Simulation summary

r2SCAN+U gives cubic KUOsO6 [F-43m, No. 216] a volume of 14.5 Å³/atom.
r2SCAN gives Ti2AgAl [P4/mmm] (remark: the magnetic order is undecided) a net magnetic moment of 0.51 μB/atom.
r2SCAN+U gives tetragonal Pb2FeVO6 [P4mm, No. 99] a volume of 13.2 Å³/atom.
r2SCAN gives tetragonal KLiF2 [P41212, No. 92] a formation energy of -3.00 eV/atom.
r2SCAN+U+rVV10 predicts that orthorhombic CrOCl [Pmmn, No. 59] has a formation energy of -1.94 eV/atom. When it is measured, the formation enthalpy is -566.47 kJ/mol, or -1.957 eV/atom (298 K).
r2SCAN+U predicts that K2CoVF6 [Fm-3m] has a largest atomic moment of 2.64 μB, a magnetisation of 0.51 T and a lead of parallel spins over the best other order of 0.0 meV per magnetic atom.
r2SCAN+rVV10 gives rhombohedral NaVSe2 [R-3m, No. 166] a density of 4.67 g/cm³, an energy above competing phases of -48 meV/atom, a cohesive energy of 4.01 eV/atom and a states at Fermi level of 0.12 per eV per atom. Measurements on NaVSe2 (R-3m) find a density of 4.63 g/cm³ (type II, NaCrS2 type, 300 K, X-ray density, X-ray diffraction).
r2SCAN gives tetragonal Th2InGa2 [P4/mbm, No. 127] a volume of 24.9 Å³/atom.
HSE06 predicts that tetragonal LiLuOF2 [P4/nmm, No. 129] has a calculated least direct gap of 6.57 eV.
r2SCAN+U gives tetragonal Rb2CaCrF6 [I41md, No. 109] a net magnetic moment of 0.40 μB/atom.
r2SCANh predicts that BeAl2S4 [Pnma] has a formation energy of -1.25 eV/atom.
r2SCAN gives Ni3TeO6 [R3] a shear modulus of 85 GPa and a Young's modulus of 222 GPa.
r2SCAN+rVV10 gives monoclinic AlCr2SeCl7 [Cm, No. 8] a calculated least direct gap of 2.20 eV.
r2SCAN predicts that tetragonal MnIrZn [I4mm, No. 107] has a largest atomic moment of 3.71 μB, a magnetisation of 0.00 T, a size of the spin polarisation at Fermi level of 0.0 % and a lead of parallel spins over the best other order of -78.8 meV per magnetic atom.
r2SCAN predicts that tetragonal FeO2 [P42/mnm, No. 136] has a formation energy of -1.41 eV/atom.
r2SCAN gives tetragonal NaSr2Zn2N3 [I4/mmm, No. 139] a volume of 16.1 Å³/atom.
r2SCAN+rVV10 gives CsAlI4 [Pnma] a formation energy of -1.16 eV/atom.
r2SCAN gives tetragonal K3Cu4F12 [P4/mmm, No. 123] a net magnetic moment of 0.00 μB/atom.
r2SCAN+U gives NaCoVSiO6 [C2] a density of 3.67 g/cm³ and an energy above competing phases of 10 meV/atom.
r2SCAN+U gives monoclinic ZnMn4Fe2O7 [C2/m, No. 12] a volume of 10.6 Å³/atom.
r2SCAN gives 2H-LiNbSe2 [P63/mmc] a density of 5.87 g/cm³ and a cohesive energy of 4.51 eV/atom.
r2SCAN+rVV10 predicts that orthorhombic Br [Cmcm, No. 63] has a density of 4.26 g/cm³. Experimentally, Br2 (solid, Cmce) has a density of 4.05 g/cm³.
G₀W₀@r2SCAN predicts that Rb2MgSiS4 [C2] (start: r²SCAN) has a least direct gap by G0W0 from r2SCAN of 5.39 eV and an excess of the least direct gap over the band gap by G0W0 from r2SCAN of 0.00 eV.
r2SCAN gives orthorhombic Rb2InPaO5 [Ima2, No. 46] a formation energy of -2.55 eV/atom.